formula & space group & system & functional & remark & computed minimum direct band gap [eV] \\
\hline
Rb3TiF7 & P4/mbm & +1% biaxial strain in the (001) plane & GGA-PBEsol & - & 3.142 \\
tantalum niobium oxide (TaNbO$_{5}$) & Cmcm & - & GGA-PBE & - & 1.351 \\
Hf$_{2}$Sn$_{2}$S$_{7}$Se & Cm & - & LDA & doubtful: the gap is so narrow that the bands may be crossed or inverted & 0.106 \\
Sc2ZrN2S2 & P-6m2 & on the lattice of Lu2ZrN2S2 & HSE & - & 1.942 \\